First-principles data

cristobalite-like germanium diselenide (#122), F_Se | r²SCAN+rVV10 | Q_Bader(F), q = -3: -0.76 e